Simulation summary

According to r2SCAN+SOC, hafnium digermanide in P3_212 has a DOS near E_F (about ±0.4 eV) of 0.341 states/eV per atom.
According to r2SCAN meta-GGA, ZrAg3NaSeS3 in R3m has an isotropic aggregate V_S of 1.688 km s⁻¹ and a Debye characteristic temperature from elastic data of 190.6 K.
According to r2SCAN meta-GGA, GaAgV2 in P2_1/m has a calculated bandgap of 0.00 eV.
According to DFT (PBEsol), Mn4CrTi3 in P4/mmm has a unit cell dimension a of 2.890 Å, a cell length c of 11.67 Å, a calculated density of 7.076 g/cm3, a mean nearest-neighbour (NN) spacing of 2.484 Å and an average distance from Cr to its 8 nearest neighbors of 2.442 Å.
According to r2SCAN meta-GGA, a neutral In vacancy in AlIn2ScN4 in Amm2 (32-atom cell, from the pure elements) has an energy of formation of 6.13 eV.
At the r2SCAN+rVV10 level, substitutional As on the O site (2-fold site) in Cr5Ba5O14 in P-3m1 (1 in 14) (remark: not the ground state) shows an energy of substitution of 4.82 eV.
At the optB88-vdW level, the (110) surface of Al2SiTe in I-42d (18.9 Å film) shows an E_vac − E_VBM of 5.02 eV.
According to rVV10, substitutional Si on the S site (4-fold site) in Bi2OS2 in Cmme (1 in 12) (remark: doubtful: the moment doesn't fit the electron count, so bands are partly filled on this k-mesh) has a net magnetic moment of the simulation cell (spin only) of 1.319 μB and a largest local spin magnetic moment μ_spin of 0.479 μB.
At the r2SCAN+rVV10 level, substitutional Rh on the Ir site in IrCuLaGe2 in I-4m2 (1 in 5) shows a DOS near E_F (about ±0.4 eV) of 0.604 states/eV per atom.
According to r2SCAN meta-GGA, substitutional Ag on the Pd site in Ni3PdCo3 in R3 (1 in 4) has a unit cell dimension a of 6.669 Å, a cell length c of 6.197 Å, an average distance from the impurity site to the 12 nearest atoms of 2.580 Å and a ΔV_atom/V_atom of 0.583 %.
According to MS0, BiGaPt2Zr2 in I-42d has a hole effective mass (harmonic mean over directions) of 0.445 m₀.
At the HSE06 hybrid DFT level, a (100)-oriented silver chloride surface in P4_2/mnm (14.1 Å film) shows a conduction band minimum below the vacuum level of 4.38 eV. Experimentally, AgCl (Fm-3m) has an electron affinity of 3 eV.
According to r2SCAN+SOC, GaBa5Si2 in I4/mcm has a DOS near E_F (about ±0.4 eV) of 0.834 states/eV per atom.
According to PBEsol+SOC, Ti substituting for Cr in AlB2-type CrB2 in P6/mmm (1 in 8) has a DOS near E_F (about ±0.4 eV) of 0.638 states/eV per atom, a net magnetic moment of the simulation cell (spin only) of 7.924 μB, a largest local spin magnetic moment μ_spin of 1.305 μB and a largest absolute orbital contribution to an atom's magnetic moment of 0.025 μB.
At the revTPSS level, a neutral Ga vacancy in ordered MgIn0.5Ga0.5 in P4/mmm (32-atom cell, from the pure elements) (remark: doubtful: it includes the strain energy of another functional's geometry) shows an energy of formation of 0.88 eV.
According to DFT (PBEsol), a (10-10)-oriented ordered W0.5Mo0.5Ru3 surface in P-3m1 (9.4 Å film) has an electron work function of 4.51 eV.
According to HSE06 hybrid DFT, substitutional Nb on the Sn site in cobalt distannide in I4/mcm (1 in 16) has an energy of substitution of 0.06 eV.
At the OFR2 level, substitutional Fe on the Co site in CsCl-type GaCo (1 in 16) shows a DOS near E_F (about ±0.4 eV) of 0.554 states/eV per atom.
At the r2SCAN meta-GGA level, Pb4STeSe2 in P2_1/m (remark: doubtful) shows a hole effective mass (harmonic mean over directions) of 0.143 m₀.
At the DFT (PBEsol) level, Cd substituting for Ti in TiPd2 in I4/mmm (20% Cd) shows a DOS near E_F (about ±0.4 eV) of 0.657 states/eV per atom.
At the DFT (PBEsol) level, Sb substituting for P in rock-salt InP in Fm-3m (1 in 16) shows a DOS near E_F (about ±0.4 eV) of 0.507 states/eV per atom.
According to r2SCAN meta-GGA, a (010)-oriented Al2AgSrSi surface in Imm2 (4.4 Å film) has a mean nearest-neighbour (NN) spacing of 2.678 Å, a separation of the film's two opposite outermost atomic planes of 2.698 Å and a minimum atomic pair distance r_min of 2.501 Å.
According to SCAN, SnCa12Si3O4 in Im-3m (remark: doubtful: it includes the strain energy of another functional's geometry) has an E_mix (ref. Ca3SnO and Ca3SiO, both Pm-3m) of 2.485 meV atom⁻¹.
At the r2SCAN meta-GGA level, Al3Fe4V in P4/mmm shows a DOS near E_F (about ±0.4 eV) of 0.660 states/eV per atom, a spin polarization around the Fermi energy of -61.12 % and a largest local spin magnetic moment μ_spin of 0.947 μB.
At the HSE06 hybrid DFT level, Pd8As2P in C2/m (remark: doubtful: it includes the strain energy of another functional's geometry) shows an E_form of -0.57 eV atom⁻¹.
At the r2SCAN meta-GGA level, substitutional P on the Sb site (site 2 of 3) in Ga3InAsSb3 in Pm (1 in 12) shows a unit cell dimension a of 7.062 Å, a b-axis length of 4.286 Å, a cell length c of 7.446 Å, an average distance from the impurity site to the 4 nearest atoms of 2.461 Å and a ΔV_atom/V_atom of -2.199 %.
At the DFT-LDA level, Al2ZnBa2 in Immm shows a DOS near E_F (about ±0.2 eV) of 0.879 states/eV per atom.
According to PET-OMat-S (machine-learned potential), a (010)-oriented Al7Ga2W2 surface in C2/m (8.1 Å film) has a surface energy σ of 1.19 J m-2.
According to mBEEF, substitutional P on the O site (site 1 of 3) in USeO5 in P2_1/m (1 in 20) has a net magnetic moment of the simulation cell (spin only) of 1.001 μB and a largest local spin magnetic moment μ_spin of 0.356 μB.
According to r2SCAN meta-GGA, a (10-10)-oriented HfMnF6 surface in R-3 (8.3 Å film) has a magnetic moment per atom of 0.62 μB/atom.
At the HISS level, the (100) surface of Na5H4F in C2/m (9.7 Å film) shows a calculated direct band gap of 3.790 eV.
At the DFT (PBEsol) level, substitutional Pb on the Ti site (site 3 of 3) in Ti5Hf2N7 in R-3m (20% Pb) shows a DOS near E_F (about ±0.4 eV) of 0.293 states/eV per atom.